First-principles data

Within r²SCAN on r²SCAN+rVV10 geometries, a C atom (in CHCl2HfO2; bonded to H and 2 O) of the adsorbed product of the step O-HfCl3* + HCOOH → O-HfCl2(O2CH)* + HCl (earlier: HfCl4 binds at O-H and loses Cl as HCl) on silanol-terminated SiO2 (α-cristobalite, (101) face) with 4.9 single ≡Si–OH sites per nm² (surface concentration Γ = 0.61 nm⁻²) (remark: the product may have lower forms; less sure, as electrons probably drifted into a level that the hole pulls down) is found to have a C Bader charge (core-hole state, incl. hole charge) of 0.48 e and a number of electrons gained by the adsorbate on core-hole formation from Bader analysis, which overestimates the charge transfer of 0.16.
A C atom (in C6H5S; bonded to H and 2 C, and to 2 Mo of the surface) of reacted PhSH (split into C6H5S (on Mo) and H (on Mo)) on Mo(110) (clean surface) (surface concentration Γ = 0.89 nm⁻²) was studied in r²SCAN on r²SCAN+rVV10 geometries (remark: other products may be lower), where its Bader atomic charge q(C) in the electronic ground state equals -0.31 e, its C Bader charge (core-hole state, incl. hole charge) equals -1.23 e and its number of electrons gained by the adsorbate on core-hole formation from Bader analysis, which overestimates the charge transfer equals 0.82.
Within r²SCAN on r²SCAN+rVV10 geometries, a C atom (bonded to 3 C and Ru; one of 2 alike) of intact adsorbed Ru(EtCp)2 on bare Ru(0001) (coverage 0.99 per nm²) (remark: at best metastable, as a reacted form is lower) is found to have a Bader atomic charge q(C) in the electronic ground state of -0.06 e and an initial-state ΔBE(C 1s) range across like atoms (max − min) of 0.16 eV.
A C atom (in C2H5; bonded to 3 H and C) of reacted AlEt3 (split into C4H10Al (on Si) and C2H5 (on Si)) on clean Si(100)-p(2×2) with buckled dimers (surface concentration Γ = 0.85 nm⁻²) was studied in r²SCAN on r²SCAN+rVV10 geometries (remark: other products may be lower), where its Bader atomic charge q(C) in the electronic ground state equals 0.05 e, its C Bader charge (core-hole state, incl. hole charge) equals -1.09 e and its number of electrons gained by the adsorbate on core-hole formation from Bader analysis, which overestimates the charge transfer equals 0.17.